Simulation summary

[RPBE] moly disilicide (MoSi2) (#139), rhenium dopant on a silicon site (Re_Si) (remark: not checked against measurements): E_f − E_f,min for Re sites, Mo-rich limit bounded by zero native defect formation energy = 0.12 eV, E_f − E_f,min for Re sites, Si-rich limit bounded by zero native defect formation energy = 8.15 eV, relative formation energy of Re (most stable site = 0) at chemical potentials midway between the two limits = 4.13 eV
[RPBE] cobalt monosilicide (CoSi) (#198), rhenium dopant on a cobalt site (Re_Co) (remark: not checked against measurements; it's magnetic in only some functionals): E_f − E_f,min for Re sites, Co-rich limit bounded by zero native defect formation energy = 0.39 eV, E_f − E_f,min for Re sites, Si-rich limit bounded by zero native defect formation energy = 0.00 eV, relative formation energy of Re (most stable site = 0) at chemical potentials midway between the two limits = 0.00 eV
[PBEsol] Al3Sc (Pm-3m), Re on Al's site (remark: not checked against measurements): E_f − E_f,min for Re sites, Al-rich limit bounded by zero native defect formation energy = 0.63 eV, E_f − E_f,min for Re sites, Sc-rich limit bounded by zero native defect formation energy = 0.00 eV, relative formation energy of Re (most stable site = 0) at chemical potentials midway between the two limits = 0.00 eV
[PBEsol] cobalt disilicide (CoSi2) (#225), rhenium dopant on a cobalt site (Re_Co) (remark: not checked against measurements): E_f − E_f,min for Re sites, Co-rich limit bounded by zero native defect formation energy = 1.20 eV, E_f − E_f,min for Re sites, Si-rich limit bounded by zero native defect formation energy = 0.34 eV, relative formation energy of Re (most stable site = 0) at chemical potentials midway between the two limits = 0.77 eV
[r2SCAN] nickel monoaluminide (NiAl) (#221), rhenium dopant on a nickel site (Re_Ni) (remark: not checked against measurements): E_f − E_f,min for Re sites, Ni-rich limit bounded by zero native defect formation energy = 0.00 eV, E_f − E_f,min for Re sites, Al-rich limit bounded by zero native defect formation energy = 0.00 eV, relative formation energy of Re (most stable site = 0) at chemical potentials midway between the two limits = 0.00 eV